GGA-PBE predicts that orthorhombic Al$_{2}$GaSb$_{3}$ [Imm2, No. 44] (-1% axial strain in the [010] direction) has a maximum first-shell Ga–neighbour separation r$_{max}$ of 2.694 Å and a mean ε$_{trans}$ of 0.234 %.
GGA-PBE predicts that orthorhombic GaZn$_{3}$ [Immm, No. 71] (under biaxial strain of +2% in the (001) plane) has a maximum first-shell Ga–neighbour separation r$_{max}$ of 2.893 Å and an ε$_{⊥}$ (normal to the (001) plane) of -2.661 %.
GGA-PBE predicts that orthorhombic ordered TiGa$_{0.5}$Al$_{0.5}$ [Pmmm, No. 47] has a maximum first-shell Ga–neighbour separation r$_{max}$ of 2.833 Å.